Compound, Symmetry, Method, Result
cubic Mg4Rh7Ge6, Im-3m, DFT (r2SCAN), shortest Rh–Ge distance 2.52 Å; shortest Mg–Rh distance 2.85 Å
Co2Sb3Te, Pm, DFT (r2SCAN), shortest Co–Sb distance 2.52 Å; shortest Co–Te distance 2.52 Å
monoclinic NaCd(BF4)F2, C2, DFT (r2SCAN), shortest B–F distance 1.38 Å; shortest Cd–F distance 2.20 Å; shortest Na–F distance 2.27 Å
tetragonal Ti8Cu3Ag, P4/mmm, DFT (r2SCAN), shortest Ti–Cu distance 2.68 Å; nearest-neighbour spacing d(Ti–Ti) 2.79 Å; shortest Ti–Ag distance 2.91 Å
monoclinic Mg5Ru, C2/m, DFT (r2SCAN), shortest Mg–Ru distance 2.69 Å; nearest-neighbour spacing d(Mg–Mg) 2.94 Å
Zn8Al, I4/mmm, DFT (r2SCAN), nearest-neighbour spacing d(Zn–Zn) 2.73 Å; shortest Zn–Al distance 2.75 Å
cubic Hf2Pd, Fd-3m, DFT (r2SCAN), shortest Hf–Pd distance 2.75 Å
LaInGe2, P42mc, DFT (r2SCAN), nearest-neighbour spacing d(Ge–Ge) 2.78 Å; shortest In–Ge distance 2.90 Å; shortest La–Ge distance 3.17 Å
monoclinic La2CoSi2, C2/m, DFT (r2SCAN), shortest Co–Si distance 2.36 Å; shortest La–Co distance 2.97 Å
monoclinic Tl2AcSbTe4, P2/m, r²SCAN+rVV10, shortest Sb–Te distance 3.13 Å; shortest Ac–Te distance 3.29 Å; shortest Tl–Te distance 3.38 Å
rhombohedral Ba3Sr2Cl10, R-3m, r²SCAN+rVV10, shortest Sr–Cl distance 2.95 Å; shortest Ba–Cl distance 3.13 Å
orthorhombic Mo3Mn3B8, Pmm2, DFT (r2SCAN), nearest-neighbour spacing d(B–B) 1.79 Å; shortest Mn–B distance 2.15 Å; shortest Mo–B distance 2.27 Å
orthorhombic BiCuS3, Pnma, DFT (r2SCAN), nearest-neighbour spacing d(S–S) 2.11 Å; shortest Cu–S distance 2.25 Å; shortest Bi–S distance 2.73 Å
Hf2MnRu, P4/mmm, DFT (r2SCAN), shortest Hf–Mn distance 2.80 Å; shortest Hf–Ru distance 2.80 Å
monoclinic Bi2MgPdO6, P2_1/c, DFT (r2SCAN), shortest Pd–O distance 2.00 Å; shortest Mg–O distance 2.08 Å; shortest Bi–O distance 2.34 Å
triclinic Y6OsI10, P-1, r²SCAN+rVV10, shortest Y–Os distance 2.55 Å; shortest Y–I distance 2.99 Å
monoclinic C10H16Br6In2P2, Pm, r²SCAN+rVV10, shortest C–H distance 1.08 Å; nearest-neighbour spacing d(C–C) 1.38 Å; shortest C–P distance 1.81 Å; shortest In–Br distance 2.48 Å
orthorhombic Cs2PbGeO4, Pmmn, DFT (r2SCAN), shortest Ge–O distance 1.75 Å; shortest Pb–O distance 2.19 Å; shortest Cs–O distance 3.09 Å
trigonal BaAcPd2P2, P-3m1, DFT (r2SCAN), shortest Pd–P distance 2.48 Å; shortest Ac–P distance 3.25 Å; shortest Ba–Pd distance 3.39 Å
orthorhombic La2PtZn3, Pmm2, DFT (r2SCAN), nearest-neighbour spacing d(Zn–Zn) 2.55 Å; shortest Pt–Zn distance 2.63 Å; shortest La–Pt distance 3.13 Å; shortest La–Zn distance 3.17 Å
La3FeAl3Ge2, P-62m, DFT (r2SCAN), shortest Fe–Al distance 2.71 Å; shortest Al–Ge distance 2.95 Å; shortest La–Fe distance 2.97 Å
tetragonal Sr2MnIr4Ge3, P-4m2, DFT (r2SCAN), shortest Ir–Ge distance 2.49 Å; shortest Mn–Ir distance 2.52 Å; shortest Sr–Ir distance 3.25 Å
Y6IrCu2, Immm, DFT (r2SCAN), nearest-neighbour spacing d(Cu–Cu) 2.26 Å; shortest Y–Cu distance 2.79 Å; shortest Y–Ir distance 2.87 Å
rhombohedral Na3Cr3NbS8, R-3m, DFT (r2SCAN), shortest Cr–S distance 2.42 Å; shortest Nb–S distance 2.50 Å; shortest Na–S distance 2.83 Å